First-principles data

## orthorhombic cesium holmium cadmium telluride (CsHoCdTe₃) (Cmcm, orthorhombic), V_{Ho} defect
r2SCAN+rVV10 with HSE06 band edges results
remark: further charges may be stable
luminescence band width at 300 K for capture of an electron by the defect with charge -2: 0.30 eV

## tetragonal LiGeBO₄ (I-4, tetragonal), Ge_{Li} defect
r2SCAN with HSE06 band edges results
remark: further charges may be stable
luminescence band width at 300 K for capture of an electron by the defect with charge +3: 0.79 eV

## orthorhombic calcium magnesium arsenide (Ca₂MgAs₂) (Cmc2₁, orthorhombic), Cr_{Mg} defect
r2SCAN+rVV10 with HSE06 band edges results
emission bandwidth at 300 K for hole capture by a center of charge -1: 0.28 eV

## TiSn7O16 (Immm), Nb on Ti's site
r2SCAN with HSE06 band edges results
remark: further charges may be stable
emission bandwidth at 300 K for hole capture by a center of charge 0: 0.60 eV

## Rb2S2 (P-62m), P on S's site, site 4h at 1/3 2/3 0.18
r2SCAN+rVV10 with HSE06 band edges results
emission bandwidth at 300 K for hole capture by a center of charge -1: 0.45 eV

## wolframite-type GaTaO₄ (P2/c, monoclinic), vanadium replacing tantalum
hybrid DFT (HSE06) results
remark: further charges may be stable
emission bandwidth at 300 K for hole capture by a center of charge -1: 0.71 eV

## aluminum arsenide (AlAs), O_{As} defect
DD-RSH-CAM results
luminescence band width at 300 K for capture of an electron by the defect with charge +1: 0.46 eV

## rock-salt CaO (Fm-3m), Li on Ca's site
r2SCAN with HSE06 band edges results
remark: further charges may be stable
luminescence band width at 300 K for capture of an electron by the defect with charge 0: 0.58 eV

## Al6Ge5 (R-3c), Ge vacancy, site 18e at 0.35 0 0.25
r2SCAN with HSE06 band edges results
luminescence band width at 300 K for capture of an electron by the defect with charge 0: 0.20 eV

## CoPSe (Pbca), N on Se's site
r2SCAN with HSE06 band edges results
remark: further charges may be stable
luminescence band width at 300 K for capture of an electron by the defect with charge 0: 0.27 eV

## tetragonal LaAsO₄ (I4₁/a, tetragonal), Mg_{La} defect
r2SCAN with HSE06 band edges results
luminescence band width at 300 K for capture of an electron by the defect with charge 0: 0.72 eV

## triclinic calcium tin fluoride (CaSn₂F₆) (P-1, triclinic), Ho_{Ca} defect
r2SCAN+rVV10 with HSE06 band edges results
emission bandwidth at 300 K for hole capture by a center of charge 0: 0.64 eV

## B1 LiH, Cr_{Li} defect
r2SCAN with HSE06 band edges results
emission bandwidth at 300 K for hole capture by a center of charge +1: 0.71 eV

## orthorhombic dysprosium zinc sulfide (Dy₂ZnS₄) (Pnma, orthorhombic), Li_{Zn} defect
r2SCAN with HSE06 band edges results
remark: further charges may be stable
luminescence band width at 300 K for capture of an electron by the defect with charge 0: 0.44 eV

## tetragonal AgAlSiSe₄ (I-4, tetragonal), P_{Si} defect
r2SCAN+rVV10 with HSE06 band edges results
emission bandwidth at 300 K for hole capture by a center of charge 0: 0.37 eV

## orthorhombic barium neodymium gallium oxide (BaNdGaO₄) (P2₁2₁2₁, orthorhombic), Mg_{Nd} defect
r2SCAN with HSE06 band edges results
remark: further charges may be stable
luminescence band width at 300 K for capture of an electron by the defect with charge 0: 0.72 eV

## orthorhombic magnesium molybdenum nitride (Mg₃MoN₄) (Pmn2₁, orthorhombic), C_{N} defect, at (0.23, 0.68, 0.6) on the 4b Wyckoff position
r2SCAN with HSE06 band edges results
luminescence band width at 300 K for capture of an electron by the defect with charge 0: 0.48 eV

## tetragonal strontium magnesium molybdenum oxide (Sr₂MgMoO₆) (I4/m, tetragonal), La_{Sr} defect
r2SCAN with HSE06 band edges results
remark: further charges may be stable; Its formation energy is below zero at every Fermi level, so either the crystal takes up this defect in bulk, or a competing phase that would limit it isn't listed
emission bandwidth at 300 K for hole capture by a center of charge 0: 0.59 eV

## monoclinic Y(CN₂)F (P2₁/m, monoclinic), Fᵢ defect
r2SCAN with HSE06 band edges results
remark: further charges may be stable
luminescence band width at 300 K for capture of an electron by the defect with charge 0: 0.81 eV

## cristobalite-type BAsO₄ (I-4, tetragonal), Mo_{As} defect
r2SCAN with HSE06 band edges results
emission bandwidth at 300 K for hole capture by a center of charge 0: 0.85 eV

## rhombohedral potassium terbium sulfide (KTbS₂) (R-3m, rhombohedral), Sᵢ defect
r2SCAN+rVV10 with HSE06 band edges results
remark: further charges may be stable
luminescence band width at 300 K for capture of an electron by the defect with charge +1: 0.39 eV

## rhombohedral Ba₄Nb₂TeO₁₂ (R3m, rhombohedral), N_{O} defect, at (0.17, 0.83, 0.33) on the 9b Wyckoff position
r2SCAN with HSE06 band edges results
luminescence band width at 300 K for capture of an electron by the defect with charge 0: 0.70 eV

## rhombohedral ThNF (R-3m, rhombohedral), Thᵢ defect
r2SCAN with HSE06 band edges results
remark: further charges may be stable
luminescence band width at 300 K for capture of an electron by the defect with charge +3: 0.42 eV

## cubic Ba₂ScSbO₆ (Fm-3m, cubic), K_{Ba} defect
r2SCAN with HSE06 band edges results
remark: further charges may be stable
luminescence band width at 300 K for capture of an electron by the defect with charge 0: 0.55 eV

## monoclinic NaZnPO₄ (P2₁/c, monoclinic), N_{O} defect, Wyck. 4e, frac. coords [0.31, 0.64, 0.09]
r2SCAN with HSE06 band edges results
emission bandwidth at 300 K for hole capture by a center of charge -1: 0.74 eV

## zinc-blende GaN, V_{N} defect
r2SCAN with HSE06 band edges results
luminescence band width at 300 K for capture of an electron by the defect with charge +2: 0.53 eV

## cubic C (Fd-3m, cubic), Li_{C} defect
hybrid DFT (HSE06) results
luminescence band width at 300 K for capture of an electron by the defect with charge 0: 0.40 eV

## Sr3CaHf4O12 (Pm), Al on Hf's site, site 2c at 0.99 0.25 0.47
r2SCAN with HSE06 band edges results
luminescence band width at 300 K for capture of an electron by the defect with charge 0: 0.69 eV

## monoclinic lithium praseodymium oxide (LiPrO₂) (P2₁/c, monoclinic), V_{Pr} defect
r2SCAN with HSE06 band edges results
remark: further charges may be stable
luminescence band width at 300 K for capture of an electron by the defect with charge -2: 0.67 eV

## tetragonal ordered Hf₀.₂₅Zr₀.₇₅O₂ (I-42m, tetragonal), Nb_{Zr} defect, crystallographic site 4d, (x, y, z) = (0, 0.5, 0.25)
DD-RSH-CAM results
emission bandwidth at 300 K for hole capture by a center of charge 0: 0.74 eV

## aluminum nitride (AlN), Pt_{Al} defect
DD-RSH-CAM results
emission bandwidth at 300 K for hole capture by a center of charge -1: 0.54 eV

## double perovskite Sr₂YSbO₆, W_{Sb} defect
r2SCAN with HSE06 band edges results
remark: further charges may be stable
emission bandwidth at 300 K for hole capture by a center of charge 0: 0.71 eV